Simulation summary

Within PBE+D3(BJ), Ba4H3FCl4 (I-42m) is found to have a theoretical band-gap energy of 3.77 eV. Within HSE06@PBE, the (010) surface of GeHfO4 (P21/m) (7.8 Å film) is found to have a theoretical band-gap energy of 5.75 eV. CdPbS2(11-20) (R-3m, #166) (slab thickness = 6.0 Å) was studied in PBEsol, where its theoretical band-gap energy equals 0.47 eV. Within PBE+D2, MoV2NbO6 (R3, #146) (remark: doubtful) is found to have a theoretical band-gap energy of 0.00 eV. WSiGe(010) (Pmmn, #59) (slab thickness = 16.0 Å) was studied in LDA, where its theoretical band-gap energy equals 0.00 eV. Ge2STe (P2_1/m, #11) was studied in GW (G₀W₀@PBE), where its theoretical band-gap energy equals 0.43 eV. Within LDA (VWN), a two-dimensional (2D) nanosheet of Hf4S3Te3Se2 is found to have a theoretical band-gap energy of 0.00 eV. Within LDA, In3P2Sb(100) (I-4m2, #119) (slab thickness = 6.5 Å) (remark: doubtful: the gap is so narrow that the bands may be crossed or inverted) is found to have a theoretical band-gap energy of 0.05 eV. InAlS3 (R3c, #161) was studied in HSE06@PBE, where its theoretical band-gap energy equals 2.64 eV. Within HSE06, Zn2PBr (P3m1, #156) is found to have a theoretical band-gap energy of 0.74 eV. As measured, bulk InS (orthorhombic, Pnnm) has a band gap of 1.9 eV. Within HSE06@PBE, a two-dimensional (2D) nanosheet of InS (P6_3/mmc, #194) (4-layer slab) is found to have a theoretical band-gap energy of 1.75 eV. Within HSE06, a sheet of SnPtSSe3 (Pm) (2 layers) is found to have a theoretical band-gap energy of 1.37 eV.